[transition-state theory on PBEsol with r²SCAN+rVV10's prefactor] single aluminum adatom at a close-packed step of Pt(100) (remark: the same calculation in r2SCAN+rVV10 missed its lab check on barriers): rate per path of hopping on the terrace (25 °C) = 2.9e-09 s⁻¹, rate per path of hopping on the terrace (100 °C) = 5.9e-05 s⁻¹, rate per path of hopping on the terrace (250 °C) = 4.9 s⁻¹, rate per path of hopping on the terrace (400 °C) = 2700 s⁻¹
[transition-state theory on r²SCAN+rVV10] isolated Mg(ads) at step B (triangular microfacet) of Au(111) (remark: this method missed its lab check on barriers; only a scale, as the barrier is under 3 kT): rate per path of hopping on the terrace (250 °C) = 2e+11 s⁻¹, rate per path of hopping on the terrace (400 °C) = 3.3e+11 s⁻¹
[transition-state theory on RPBE with PBEsol's prefactor] a single Mg adatom at an A step (with a square microfacet) of Ru(0001) (remark: the same calculation in r2SCAN+rVV10 missed its lab check on barriers; only a scale, as the barrier is under 3 kT): rate per path of hopping on the terrace (25 °C) = 2.4e+11 s⁻¹, rate per path of hopping on the terrace (100 °C) = 3.8e+11 s⁻¹, rate per path of hopping on the terrace (250 °C) = 6.5e+11 s⁻¹, rate per path of hopping on the terrace (400 °C) = 8.7e+11 s⁻¹
[transition-state theory on RPBE] single Ti adatom at a close-packed step of fcc Co(100) (remark: the same calculation in r2SCAN+rVV10 missed its lab check on barriers): rate per path of hopping on the terrace (25 °C) = 1.7e+06 s⁻¹, rate per path of hopping on the terrace (100 °C) = 2.9e+07 s⁻¹, rate per path of hopping on the terrace (250 °C) = 7.4e+08 s⁻¹, rate per path of hopping on the terrace (400 °C) = 4.4e+09 s⁻¹
[transition-state theory on RPBE with PBEsol's prefactor] single Pt atom adsorbed at an A-type, square-microfaceted step of Ti(0001) (remark: the same calculation in r2SCAN+rVV10 missed its lab check on barriers): rate per path of hopping on the terrace (25 °C) = 1.4e+08 s⁻¹, rate per path of hopping on the terrace (100 °C) = 9.8e+08 s⁻¹, rate per path of hopping on the terrace (250 °C) = 8.8e+09 s⁻¹, rate per path of hopping on the terrace (400 °C) = 3e+10 s⁻¹